Simulation summary

Formula; Space group; System; Theory; Remark; Result
gas-phase reaction B(tBu)Cl2 → BHCl2 + Me2C=CH2; -; -; CCSD(T)//PBE0-D3(BJ); not checked against measurements; reaction enthalpy at 298 K 116.9 kJ mol⁻¹
CHCHCHCHCHC* dissociation to CHCHCH* + CHCHC* on Si-terminated MoSi2(112) (tetragonal phase); -; -; r2SCAN+rVV10//rev-vdW-DF2; the same calculation in rev-vdW-DF2 missed its lab check; forward barrier Ea,fwd, referenced to the adsorbed reactant 1.58 eV
a-SiO2 terminated by OH at an areal density of 4.1 nm⁻²; -; gain peak (mostly the bend of OH bonded to Si) in the infrared difference spectrum (after less before, reacting groups only, field normal to the surface, 20 cm-1 line width) of the step O-H* + SiMe3Cl → O-SiMe3* + HCl, computational cell 1.5 nm² in area; r2SCAN+rVV10; "such values missed their lab check in r2SCAN+rVV10; one small patch, and a learned potential made the glass; the product may have lower forms"; harm. freq. 1161 cm-1
C dangling bond back-bonded to three Si atoms near the Al2O3/4H-SiC(0001) interface; -; 1.0 Å into the 4H-SiC from interface 2, the C face, (000-1), of 4H-SiC against Al2O3, total charge +1, reaction: C-H → bare C + H in a nearby bond; HSE06 + transition-state theory with a kT/h prefactor; "one path at one site in one model; the products have a lower arrangement; this method missed its lab check"; "log10 of the ZPE-corrected reverse rate constant in s⁻¹ at 125 °C -9.5; log10 of the ZPE-corrected reverse rate constant in s⁻¹ at 400 °C -0.1"
amorphous InGaZnO4 (a-InGaZnO4); -; "Ga atom (bonded to 4 O; 3.81 Å from the defect) at an O vacancy holding one H (charge +1; as H on metal; the missing O was bonded to 1 In and 2 Zn; nearest metals Zn at 2.0 Å, In at 2.1 Å, Zn at 2.3 Å, Ga at 2.8 Å and Ga at 3.0 Å)"; LAK on r2SCAN geometries; "such values missed their lab check; a learned potential made the glass"; ⁷¹Ga QCC (C_Q) 9.7 MHz
the reaction (EtCp)* → cyclo[C(CHCH3)CHCHCHCH]* + H* on Rh(111); -; -; rev-vdW-DF2; -; "C-H bond length in the transition state (breaking bond) 1.42 Å; modulus of the imaginary harmonic frequency of the transition structure on a rigid slab 712 cm-1; total net Bader charge of the adsorbed species in the TS geometry -0.10 e; ΔE_ZPE‡ for the forward reaction -0.12 eV"
gas-phase protolysis Co(tmeda)Cl2 + N2H4 → Co(NH2NH)(tmeda)Cl + HCl; -; tmeda: tetramethylethylenediamine; ωB97X-D3(BJ); -; "internuclear separation of the reacting Co–Cl bond in the first reactant 2.21 Å; first-reactant Mayer bond order for the Co–Cl bond that undergoes reaction 0.85; Co Hirshfeld charge (first reactant) 0.26 e; reacting H-N bond distance in reactant 2 1.02 Å; Mayer bond order in reactant 2 of the H–N bond involved in the reaction 0.99"
H-transfer step from adsorbed CCHCCHCH(C)O to the Ru(10-15) surface, CCHCCHCH(C)O* → CCHCCCH(C)O* + H*; -; -; optB88-vdW//rev-vdW-DF2; not checked against measurements; surface reaction energy ΔE, each adsorbate in its own cell 0.27 eV
amorphous In-Ga-O with In:Ga = 1:1; -; "Ga atom (bonded to 5 O; 3.81 Å from the defect) at an O vacancy holding one H (charge +1; as H on metal; the missing O was bonded to 1 In and 2 Ga; nearest metals Ga at 1.8 Å, In at 2.0 Å, Ga at 2.7 Å, Ga at 3.0 Å and In at 3.2 Å)"; r2SCAN; "not checked against measurements; a learned potential made the glass; without the cell's charged background, about 0.2 eV higher per unit of positive charge; with the core hole its sign may differ"; "initial-state Ga 1s core-level binding energy shift relative to the Ga average in the defect-free film -0.09 eV; initial-state gallium 1s core-electron binding energy minus that of the same atom without the defect -0.01 eV"
cobalt metal; Fm-3m; free-standing (100) nanofilm (thickness 1.21 nm), 7 ML, T = 300 K, I ∥ [001]; r2SCAN on rescaled PBEsol geometries; not checked against measurements; "Sharvin conductance per unit width 19.2 G₀/nm; ballistic conductance per unit cross-sectional area 1.21 ×10¹⁵ S/m²; ballistic conductance per unit area relative to bulk 0.961; ratio of electrical conductivity to that of the bulk for a common constant relaxation time 0.924; percentage of ballistic conductance carried by majority-spin electrons 43 %"
amorphous In-Ga-Zn oxide (In:Ga:Zn = 2:3:1); -; "Ga atom (bonded to 6 O; to 5 O without the defect; 3.72 Å from the defect) at an O vacancy holding one H (charge +1; as H on metal; the missing O was bonded to 1 In and 2 Ga; nearest metals Ga at 1.7 Å, In at 2.0 Å, Ga at 2.8 Å, Ga at 2.9 Å and Ga at 3.3 Å)"; r2SCAN; "not checked against measurements; a learned potential made the glass; without the cell's charged background, about 0.2 eV higher per unit of positive charge; with the core hole its sign may differ"; "initial-state Ga 1s core-level binding energy shift relative to the Ga average in the defect-free film -0.32 eV; initial-state gallium 1s core-electron binding energy minus that of the same atom without the defect -0.44 eV"
monoclinic hafnium dioxide; P21/c; N interstitial defect, charge 0, spin 1/2, about C1 symmetry, nucleus: O with 3 Hf at 2.04 to 2.10 Å, 3.7 Å from the atom with the most spin; PBEsol on HSE06 geometries; -; "¹⁷O Fermi contact term -1.85 MHz; anisotropic part b of the ¹⁷O hyperfine interaction (A∥ = a_iso + 2b) -1.58 MHz; eQV_zz/h at the ¹⁷O nucleus -0.83 MHz; local spin population from Voronoi analysis 0.009 electrons"
amorphous Ga2O3 (a-Ga2O3); -; Ga atom (bonded to 4 O at 1.83 to 1.89 Å) (the higher in coupling of 2 such), pristine structure from quench run 3; r2SCAN with semicore states; "such values missed their lab check; a learned potential made the glass"; ⁷¹Ga QCC (C_Q) -13.0 MHz
gas-phase dissociative ionization e⁻ + GeH2Et → GeH2⁺ (as loosely held pieces) + C2H5 + 2 e⁻; -; -; CCSD(T)//ωB97X-D3(BJ); not checked against measurements; Eth (thermochemical, 0 K) 10.90 eV
MoH((CH3)3CN)2Cl adsorbed on Mo(110); -; -; RPBE//rev-vdW-DF2; "the same calculation in rev-vdW-DF2 missed its lab check; a ligand is bound by another atom than usual"; formation energy with Mo(s), CH4(g), NH3(g), HCl(g) and H2(g) as reference species 5.36 eV
the gas-phase ion-pair formation e⁻ + SbCl2(NHMe) → SbCl(NHMe)⁺ + Cl⁻ + e⁻; -; -; PBE0-D3(BJ)//ωB97X-D3(BJ); not checked against measurements; Eth (thermochemical, 0 K) 6.99 eV